Calculated properties

Calculations on NbWO4 (space group Cmmm) (+6.75% shear strain between [001] and [100]) with DFT-PBEsol yield a nearest-neighbor distance averaged over all atoms of 1.994 angstrom, a distance from oxygen to the closest atom in its first coordination shell of 1.961 angstrom and a distance from oxygen to the furthest atom in its first coordination sphere of 2.092 angstrom.

With DFT-PBE, we obtain for monoclinic HfTaNb₂N₄ (space group C2/m) (uniaxially strained by +2% along [100], zero transverse strain) a nearest-neighbor distance averaged over all atoms of 2.200 angstrom, a distance from nitrogen to the closest atom in its first coordination shell of 2.171 angstrom and a distance from nitrogen to the furthest atom in its first coordination sphere of 2.399 angstrom.

Calculations on 4H-SiC (+3% biaxial strain parallel to (0001), zero out-of-plane strain) with DFT-PBE yield a nearest-neighbor distance averaged over all atoms of 1.914 angstrom, a distance from carbon to the closest atom in its first coordination shell of 1.910 angstrom and a distance from carbon to the furthest atom in its first coordination sphere of 1.942 angstrom.

Calculations on Pb2AlBiO6 (space group P4/mmm) (on the lattice of Pb2AlTaO6) with DFT (LDA) yield a nearest-neighbor distance averaged over all atoms of 2.041 angstrom and a mean distance between the bismuth site and the 6 closest atoms of 1.988 angstrom.

Calculations on CdI2-type CoBr₂ (in the FeBr₂ lattice) with rev-vdW-DF2 yield a nearest-neighbor distance averaged over all atoms of 2.567 angstrom and a mean distance between the cobalt site and the 6 closest atoms of 2.567 angstrom.

Calculations on trigonal MnFePtPd₉ (space group P3m1) (in the MnFePtNi₉ lattice) with DFT-PBEsol yield a nearest-neighbor distance averaged over all atoms of 2.475 angstrom and a mean distance between the palladium site and the 12 closest atoms of 2.502 angstrom.

With DFT-PBEsol, we obtain for monoclinic TaNb₅N₆ (space group C2/m) (+2% biaxial strain parallel to (001), zero out-of-plane strain) a nearest-neighbor distance averaged over all atoms of 2.183 angstrom, a distance from nitrogen to the closest atom in its first coordination shell of 2.107 angstrom and a distance from nitrogen to the furthest atom in its first coordination sphere of 2.292 angstrom.

With DFT-PBE, we obtain for tetragonal ordered Mg₀.₂₅Zn₀.₇₅O (space group I4̄2m) (+1.5% biaxial strain parallel to (100), zero out-of-plane strain) a nearest-neighbor distance averaged over all atoms of 2.013 angstrom, a distance from oxygen to the closest atom in its first coordination shell of 2.005 angstrom and a distance from oxygen to the furthest atom in its first coordination sphere of 2.027 angstrom.

Calculations on cubic ZnIn₂S₄ (space group Fd3̄m) (uniaxially strained by +1.6% along [111], zero transverse strain) with DFT (LDA) yield a nearest-neighbor distance averaged over all atoms of 2.423 angstrom, a distance from sulfur to the closest atom in its first coordination shell of 2.349 angstrom and a distance from sulfur to the furthest atom in its first coordination sphere of 2.599 angstrom.

Calculations on monoclinic ordered Sn₀.₅Ge₀.₅ (space group Cm) (+1% biaxial strain parallel to (001), zero out-of-plane strain) with DFT-PBE yield a nearest-neighbor distance averaged over all atoms of 2.783 angstrom, a distance from germanium to the closest atom in its first coordination shell of 2.693 angstrom and a distance from germanium to the furthest atom in its first coordination sphere of 3.341 angstrom.

With DFT-PBE, we obtain for monoclinic TiV₂TaO₈ (space group Pm) (in the TiNb₂TaO₈ lattice) a nearest-neighbor distance averaged over all atoms of 1.942 angstrom and a mean distance between the vanadium site and the 6 closest atoms of 2.037 angstrom.

With DFT-PBE, we obtain for monoclinic ordered Zr₀.₂₅Ti₀.₇₅O₂ (space group P2/m) (+3% biaxial strain parallel to (100), zero out-of-plane strain) a nearest-neighbor distance averaged over all atoms of 2.027 angstrom, a distance from oxygen to the closest atom in its first coordination shell of 2.009 angstrom and a distance from oxygen to the furthest atom in its first coordination sphere of 2.194 angstrom.

Calculations on Li4ZrTiSi2O10 (space group P4mm) (+2.4% biaxial strain in the (001) plane, other dimensions held) with DFT-PBEsol yield a nearest-neighbor distance averaged over all atoms of 1.787 angstrom, a distance from titanium to the closest atom in its first coordination shell of 1.700 angstrom and a distance from titanium to the furthest atom in its first coordination sphere of 1.700 angstrom.

With DFT-PBE, we obtain for tetragonal WSnO₄ (space group P4/mmm) (+2.4% biaxial strain parallel to (110), zero out-of-plane strain) a nearest-neighbor distance averaged over all atoms of 2.185 angstrom, a distance from oxygen to the closest atom in its first coordination shell of 2.162 angstrom and a distance from oxygen to the furthest atom in its first coordination sphere of 2.857 angstrom.

Calculations on rhombohedral ordered LiTa₀.₅Nb₀.₅O₃ (space group R3) (shear strain of +2.25% between the [112̄0] and [0001] directions) with DFT-PBE yield a nearest-neighbor distance averaged over all atoms of 1.933 angstrom, a distance from tantalum to the closest atom in its first coordination shell of 1.899 angstrom and a distance from tantalum to the furthest atom in its first coordination sphere of 2.154 angstrom.

With DFT-PBEsol, we obtain for AuSbSe2 (space group R3m) (on the lattice of AuSbTe2) a nearest-neighbor distance averaged over all atoms of 2.684 angstrom and a mean radius of the first coordination shell around the selenium site of 3.069 angstrom.

With DFT-PBEsol, we obtain for NaCuS (space group P4/nmm) (on the lattice of NaCuSe) a nearest-neighbor distance averaged over all atoms of 2.621 angstrom and a mean distance between the sulfur site and the 4 closest atoms of 2.441 angstrom.

With DFT-PBEsol, we obtain for orthorhombic SnGe₅ (space group Imm2) (+2.4% biaxial strain parallel to (100), zero out-of-plane strain) a nearest-neighbor distance averaged over all atoms of 2.534 angstrom, a distance from germanium to the closest atom in its first coordination shell of 2.511 angstrom and a distance from germanium to the furthest atom in its first coordination sphere of 2.692 angstrom.

With DFT-PBEsol, we obtain for hexagonal Mg₂Pt (space group P6₂22) (in the Mg₂Ni lattice) a nearest-neighbor distance averaged over all atoms of 2.624 angstrom and a mean distance between the platinum site and the 10 closest atoms of 2.635 angstrom.

Calculations on monoclinic GeCN₂O (space group P2₁) (shear strain of +1.5% between the [100] and [010] directions) with DFT-PBEsol yield a nearest-neighbor distance averaged over all atoms of 1.511 angstrom, a distance from nitrogen to the closest atom in its first coordination shell of 1.443 angstrom and a distance from nitrogen to the furthest atom in its first coordination sphere of 1.474 angstrom.

Calculations on monoclinic GaAl₅Sb₃As₃ (space group Pm) (uniaxially strained by +1.5% along [001], zero transverse strain) with DFT-PBEsol yield a nearest-neighbor distance averaged over all atoms of 2.541 angstrom, a distance from gallium to the closest atom in its first coordination shell of 2.517 angstrom and a distance from gallium to the furthest atom in its first coordination sphere of 2.637 angstrom.

Calculations on monoclinic ZnP₄ (space group P2₁/c) (in the CdP₄ lattice) with DFT (r2SCAN) yield a nearest-neighbor distance averaged over all atoms of 2.283 angstrom and a mean distance between the zinc site and the 6 closest atoms of 2.769 angstrom.

Calculations on stannite-type Cu₂ZnSnS₄ (shear strain of +1.5% between the [110] and [001] directions) with DFT-PBEsol yield a nearest-neighbor distance averaged over all atoms of 2.303 angstrom, a distance from tin to the closest atom in its first coordination shell of 2.440 angstrom and a distance from tin to the furthest atom in its first coordination sphere of 2.447 angstrom.

With DFT (r2SCAN), we obtain for monoclinic Pb₃Zn₂S₃Se₂ (space group Cm) (in the Cd₃Zn₂S₃Se₂ lattice) a nearest-neighbor distance averaged over all atoms of 2.506 angstrom and a mean distance between the lead site and the 4 closest atoms of 2.960 angstrom.